Computed values

DFT-HSE06 predicts that K2PdSnS4 (I4/mcm) has a calculated band gap of 2.47 eV. r²SCAN+rVV10 gives Bi3RhMn (No. 65) a calculated band gap of 0.00 eV. r²SCAN+U gives Bi2Ba2O5 (No. 58) a calculated band gap of 1.18 eV. DFT-HSE06 gives LiGdCd10O8S4 (P1) a calculated band gap of 1.56 eV. DFT-r2SCAN predicts that Ta2CaO4 (No. 25) has a calculated band gap of 1.35 eV. DFT-HSE06 predicts that TaLaO4 (No. 13) has a calculated band gap of 5.54 eV. DD-r²SCANH with spin-orbit coupling predicts that Ba7Sr6HgO28 (No. 1) has a calculated band gap of 4.67 eV. DD-r²SCANH with spin-orbit coupling predicts that SnZnF6 (No. 148) has a calculated band gap of 9.95 eV.